Calculated properties

InSbTe$_2$ [R$\bar{3}$m, rhombohedral], (10$\bar{1}$0) facet, 5.1 Å thick by r²SCAN => work function 4.50 eV
Zr$_2$Ta$_3$C$_5$ [I4/mmm, tetragonal], (001) facet, 11.3 Å thick by TASK => density of states within about 0.2 eV of the Fermi energy 0.263 states/eV per atom
In3B2P2As3 [Cm], Si substituting for As (next to 1 B), 1 in 9 by GGA-PBEsol (remark: doubtful: it relaxed to a cell whose proportions differ from the given one's by over 8%) => substitution energy 0.60 eV
Hf$_2$Rh$_2$Au [P4/mbm, tetragonal], (100) facet, 11.0 Å thick by r2SCAN+SOC => work function 3.78 eV
Y2Sc4Ge3O2 [I4/mmm], neutral Ge vacancy (9-fold site), 33-atom cell by HISS => density of states within about 0.4 eV of the Fermi energy 0.454 states/eV per atom
rhombohedral perovskite LaAlO$_3$, Zn$_{\mathrm{Al}}$, 1/14 substitution by r²SCAN => substitution energy 6.70 eV
ZrIr$_2$Pt [P4/mmm, tetragonal], neutral Pt$_{\mathrm{Ir}}$, cell size N$_{atoms}$ = 32 by GGA-PBEsol => density of states within about 0.4 eV of the Fermi energy 0.533 states/eV per atom
Nb$_2$MoRu [P4/mmm, tetragonal], neutral Nb$_{\mathrm{Ru}}$, cell size N$_{atoms}$ = 32 by r²SCAN => density of states within about 0.4 eV of the Fermi energy 0.499 states/eV per atom
Hf$_2$Ni$_2$Zn$_3$ [C2/m, monoclinic], (100) facet, 4.1 Å thick by HSE => work function 3.61 eV
Au$_4$In$_2$SnSb [I4/mmm, tetragonal], (100) facet, 5.6 Å thick by MACE-MPA-0 (machine-learned potential) => surface energy per unit area 0.33 J/m2
D023 ZrAl3 [I4/mmm], (100) surface, 6.0 Å film by GGA-PBEsol => work function 4.36 eV [experiment: ZrAl3 (phase not stated): work function = 3.31 eV (1400 K, approximate)]
Ag$_8$Ga [I4/mmm, tetragonal] by GGA-PBEsol => atomic volume 16.5 A^3/atom
W$_8$Mo [I4/mmm, tetragonal], neutral Mo$_{\mathrm{W}}$ (next to 2 Mo and 6 W), 27-atom supercell, W-rich conditions by rev-vdW-DF2 (remark: doubtful: it includes the strain energy of another functional's geometry) => defect formation enthalpy ΔH$_f$ 0.01 eV
Ru$_2$NiGeSi$_2$ [P4/mmm, tetragonal], (110) facet, 4.2 Å thick by GGA-PBEsol => density of states within about 0.2 eV of the Fermi energy 0.507 states/eV per atom
ScAgCuIn [F$\bar{4}$3m, cubic] by HSE => computed band-gap energy 0.00 eV
ScAuZnAl, film with its surfaces parallel to the (110) planes, ca. 9 Å thick, outermost zinc exchanged for lithium by GGA-PBEsol => density of states within about 0.2 eV of the Fermi energy 0.584 states/eV per atom
Ta$_8$Co [I4/mmm, tetragonal], (110) facet, 20.3 Å thick by N12 => work function 4.53 eV
2H-CuAlO$_2$, Li$_{\mathrm{Cu}}$, 1/8 substitution by HSE (remark: doubtful: it includes the strain energy of another functional's geometry) => substitution energy -1.78 eV
NaAlSn$_2$O$_6$ [R3, rhombohedral] by GGA-PBEsol => harmonic mean of the directional hole effective masses 3.076 m_e, arithmetic mean of the Voigt and Reuss shear moduli 83.99 GPa, VRH Young's modulus 213.1 GPa, C$_{11}$ 276.8 GPa, C$_{12}$ 115.3 GPa, C$_{13}$ 87.41 GPa
ordered Mg$_{0.5}$Hg$_{0.5}$Se [P2$_1$/m, monoclinic], neutral V$_{\mathrm{Mg}}$, 32-atom supercell, referenced to the pure elements by r²SCAN => defect formation enthalpy ΔH$_f$ 4.51 eV
MoRu6Co3 [P3m1], Ir substituting for Co (next to 9 Co and 3 Mo), 16.7% Ir by LDA => density of states within about 0.4 eV of the Fermi energy 1.039 states/eV per atom, spin polarization near E$_F$ -5.45 %, net spin magnetisation per cell 5.56 Bohr magnetons, highest spin magnetic moment among all atomic sites 1.266 Bohr magnetons
LiBaGaP$_2$ [C2/m, monoclinic], (100) facet, 21.6 Å thick by HSE12 => computed min. direct gap 1.466 eV
MgSc$_2$Ni [P4/mmm, tetragonal], neutral V$_{\mathrm{Sc}}$, cell size N$_{atoms}$ = 32 by r²SCAN => average outward displacement of the defect's nearest neighbors -0.062 Å, maximum host-atom displacement 1.434 Å
Mg$_2$Hg$_3$Te$_3$SSe [C222$_1$, orthorhombic] by PET-OMAD-S+D3(BJ) (machine-learned potential) => highest zone-center phonon frequency of the computed cell 297.4 cm^-1, Mg$_2$Hg$_3$S$_4$Se–Mg$_2$Hg$_3$Te$_4$Se mixing energy (I$\bar{4}$m2 endmembers as reference) 35.23 meV per atom
Zr5Ti2N7 [I4/mmm], Ta substituting for Zr (site 2 of 3), 4% Ta by GGA-PBEsol => density of states within about 0.4 eV of the Fermi energy 0.387 states/eV per atom
Gd$_3$Ni$_3$AlGa$_2$ [Amm2, orthorhombic] by r²SCAN => net magnetization 2.46 μB/atom
Y$_2$Ir$_3$Rh [R$\bar{3}$m, rhombohedral], neutral Y$_{\mathrm{Rh}}$, cell size N$_{atoms}$ = 24 by GGA-PBEsol => density of states within about 0.4 eV of the Fermi energy 0.785 states/eV per atom
ScPdSn [P-62c], neutral Pd vacancy (10-fold site), 36-atom cell by HSE03 => density of states within about 0.4 eV of the Fermi energy 0.342 states/eV per atom
KIrS$_2$ [R$\bar{3}$m, rhombohedral], (11$\bar{2}$0) facet, 7.4 Å thick by optB86b-vdW (remark: doubtful: it includes the strain energy of another functional's geometry) => surface energy per unit area 1.06 J/m2
CuSbSe [Pmn2$_1$, orthorhombic] by r²SCAN => formation energy -0.11 eV/atom
IrGa$_2$ [P$\bar{6}$2m, hexagonal], (10$\bar{1}$0) facet, 18.4 Å thick by GAM => density of states within about 0.2 eV of the Fermi energy 0.399 states/eV per atom
CuAgBiF8 [Cm] by rev-vdW-DF2 => atomic volume 14.9 A^3/atom